First-principles data

amorphous MoO$_{3}$ with an OH density of 4.1 nm⁻², as a model of native Mo oxide, MoCl5 adsorbed on a full inhibitor layer of pyridine (bound by pyridine → C5H4N* + H*; 2.0 per nm²), less one molecule per cell,, 1.46 nm² cell by transition-state theory on HSE06-D3(BJ)//r2SCAN+rVV10 (remark: not checked against measurements; its electronic state is in doubt; one patch of a glass that a learned potential made; with estimated vibrations) → k$_{B}$ T² d ln k$_{des}$/dT for molecular desorption at 400 °C 1.78 eV, log10 k$_{des}$ (k$_{des}$ in s⁻¹) for desorption of the intact molecule at 250 °C 0.7, log10 k$_{des}$ (k$_{des}$ in s⁻¹) for desorption of the intact molecule at 400 °C 4.6, log10 k$_{des}$ (k$_{des}$ in s⁻¹) for desorption of the intact molecule at 550 °C 7.0
amorphous Si$_{3}$N$_{4}$ film surface with NH$_{2}$ and NH site densities of 4.3 and 4.3 nm⁻², respectively, bis(acetylacetonato)dicarbonylruthenium adsorbed, 2.33 nm² cell by transition-state theory on rev-vdW-DF2//r2SCAN+rVV10 (remark: not checked against measurements; one patch of a glass that a learned potential made; the slab has a lower form) → k$_{B}$ T² d ln k$_{des}$/dT for molecular desorption at 250 °C 0.76 eV, log10 k$_{des}$ (k$_{des}$ in s⁻¹) for desorption of the intact molecule at 150 °C 10.5, log10 k$_{des}$ (k$_{des}$ in s⁻¹) for desorption of the intact molecule at 250 °C 12.3